compound & space group & case & method & result \\
\hline
BaMg6Ag4 & P-6m2, #187 & - & HSE06 & density of states within about 0.4 eV of the Fermi energy 0.481 states/eV per atom \\
VNbMo2O10 & P4mm, #99 & neutral C interstitial (C_i), 28-atom cell & HSE06 & density of states within about 0.4 eV of the Fermi energy 0.098 states/eV per atom; spin polarization near the Fermi level -30.06 %; net μ_spin per cell 2 Bohr magnetons; maximum local spin moment 0.738 Bohr magnetons \\
Mg3ZrCu4 & R-3m, #166 & - & HSE06 & density of states within about 0.4 eV of the Fermi energy 0.358 states/eV per atom \\
Ti6N2O & P-31m, #162 & Bi atom occupying a Ti lattice site (Bi_Ti), 16.7% Bi & vdW-DF & density of states within about 0.4 eV of the Fermi energy 0.535 states/eV per atom \\